compound & space group & case & functional & remark & result & experimental value \\
\hline
BiRhF$_6$ & R$\bar{3}$, #148 & substitutional Ru impurity at the Rh site, 1 of 4 replaced & DFT (r2SCAN) & - & substitution energy E$_{sub}$ -0.04 eV & - \\
Pb4Se3Te & P21/m & (001) surface, 10.1 Å film & vdW-DF3-opt2 & - & ionization potential (IP) 4.97 eV & - \\
TiCo$_2$Al$_2$(110) slab & I4mm, #107 & d$_{slab}$ = 11.9 Å & DFT (r2SCAN) & - & WF 4.53 eV & - \\
φ-AgIn$_2$(100) slab & I4/mcm, #140 & d$_{slab}$ = 6.8 Å & vdW-DF-cx & doubtful & near-Fermi-level density of states (DOS, window half-width ≈ 0.2 eV) 0.432 states/eV per atom & - \\
Sr4Mg3 & Cmmm & Cd substituting for Mg, 1 in 12 & hybrid DFT (HSE06) & - & near-Fermi-level density of states (DOS, window half-width ≈ 0.4 eV) 0.884 states/eV per atom & - \\
HgTl & Pm-3m & (110) surface, 13.3 Å film & DFT (PBEsol) & doubtful & WF 3.76 eV & - \\
WRh$_8$ & - & film, in (110) orientation,, ~11 Å thick ({100} of the parent cubic lattice), outermost Rh replaced by Pt & DFT (PBEsol) & - & avg. NN distance r$_{NN}$ 2.646 Å; thickness between the outermost atoms 9.520 Å; first-neighbor distance from a substitutional site to the film's host atoms 2.671 Å & - \\
Ga$_3$N$_2$P & Imm2, #44 & - & DFT (PBEsol) & - & near-Fermi-level density of states (DOS, window half-width ≈ 0.4 eV) 0.029 states/eV per atom & - \\
zinc-blende beryllium sulfide & - & substitutional Bi impurity at the Be site, Bi doping level: 12.5% & DFT (PBEsol) & doubtful & net μ$_{spin}$ per cell 0.249 Bohr magnetons; highest spin moment of any atom 0.033 Bohr magnetons & - \\
YHfP$_2$ & R$\bar{3}$m, #166 & - & DFT (r2SCAN) & - & enthalpy of formation -1.65 eV/atom & - \\
MnNi$_5$Sb & P4/mmm, #123 & neutral vacancy on the Sb sublattice, 28 atoms per supercell, pure elements as reference & PET-OMat-S (machine-learned potential) & - & defect formation energy 3.17 eV & - \\
HfTi$_3$C$_2$N$_2$ & P4mm, #99 & substitutional vanadium impurity at the Ti site (site 1 of 3), 1 of 12 replaced & r2SCAN+rVV10 & - & substitution energy E$_{sub}$ 1.51 eV & - \\
ScAu$_8$Ga$_2$ & C2/m, #12 & - & PET-OMat-S (machine-learned potential) & without LO-TO splitting & highest optical phonon frequency at Γ 214 1/cm & - \\
Zr$_2$Sn$_2$S$_3$Se$_5$ & P3m1, #156 & substitutional Te impurity at the Se site (site 2 of 5), 1 of 20 replaced & PET-OMat-S (machine-learned potential) & doubtful: it includes the strain energy of another functional's geometry & substitution energy E$_{sub}$ 0.70 eV & - \\
Ga$_2$Al$_4$As$_3$Sb$_3$ & Pm, #6 & neutral vacancy on the As sublattice (site 2 of 3), 24 atoms per supercell, pure elements as reference & DFT (r2SCAN) & - & defect formation energy 3.88 eV & - \\
Mg$_4$RhAu$_2$Ag & R$\bar{3}$m, #166 & substitutional Sn impurity at the Mg site (next to 3 Ag, 4 Au, 6 Mg and 1 Rh), 1 of 16 replaced & rev-vdW-DF2 & doubtful: it includes the strain energy of another functional's geometry & substitution energy E$_{sub}$ 0.91 eV & - \\
magnesium metasilicate & Cm, #8 & - & DFT (PBEsol) & - & shear modulus (VRH average) 38.13 GPa; E$_{Hill}$ 99.26 GPa; Poisson's ratio (Hill) 0.302; longitudinal sound speed in the polycrystalline material 6.316 km/s; transverse elastic wave velocity in the polycrystal 3.366 km/s; Debye temperature Θ$_D$ from the average sound velocity 521.3 K & MgSiO3 (enstatite, Pbca): Poisson's ratio 0.22, Debye temperature 719 K; MgSiO3 (orthorhombic): shear modulus 75.67 GPa (single crystal, 298 K, Hill average from single-crystal elastic constants, Brillouin scattering); MgSiO3 (perovskite, Pnma): longitudinal speed of sound 10.7 km/s (300 K), transverse speed of sound 6.69 km/s (298 K, isotropic average); MgSiO3 (phase not stated): Young's modulus 90 GPa (ceramic) \\
Cd$_3$Hg$_2$S$_2$Se$_3$ & R3m, #160 & substitutional Zn impurity at the Cd site (site 1 of 3), Zn doping level: 11.1% & hybrid DFT (HSE06) & - & a 4.261 Å; c-axis length 52.14 Å; ⟨d⟩ from the doped site to its 4 NNs 2.486 Å; relative change in volume per atom -1.507 % & - \\
KBiTe2 & R-3m & (10-10) surface, 3.9 Å film & DFT (PBEsol) & - & specific surface energy 0.39 J m⁻² & - \\
La$_4$Sn$_2$O & I4/mmm, #139 & - & DFT (PBEsol) & - & B$_0$ 65 GPa & - \\
NiV$_2$Se$_4$ & - & film, in (010) orientation,, with a thickness of about 8 Å & optPBE-vdW & - & WF 5.07 eV & - \\
CaOCl & - & neutral vacancy on the O sublattice in a sheet, supercell of 24 atoms & HISS & - & computed largest eigenvalue gap in the neighborhood of the Fermi level 6.550 eV; computed energy gap between occupied and unoccupied states 6.550 eV & - \\
TiZrTaSe$_6$ & R3, #146 & - & DFT (LDA) & - & near-Fermi-level density of states (DOS, window half-width ≈ 0.2 eV) 0.435 states/eV per atom & - \\
Ca$_2$Cu$_4$Zn$_3$Al & P$\bar{4}$m2, #115 & - & r2SCAN+rVV10 & - & near-Fermi-level density of states (DOS, window half-width ≈ 0.4 eV) 0.414 states/eV per atom & - \\